Computed values

MACE-MPA-0 (machine-learned potential) run on GaInNSb [R3m] finished: lowest optical phonon at the zone centre (negative if imaginary) = 59.66 cm⁻¹